DFT results

1. breaking of the Si-O bond in a cluster model of SiO₂, SiF₃-OSi(OH)₃, on reaction with OH⁻ in the aqueous phase, no added explicit water, 1 mol L⁻¹ etchant, associative reaction path: B3LYP-D4/C-PCM (remark: this method missed its lab check; with so few waters the barrier may be far off) Gibbs free energy increase at 25 °C between the two points that define the ωB97M-V barrier 86.3 kJ mol⁻¹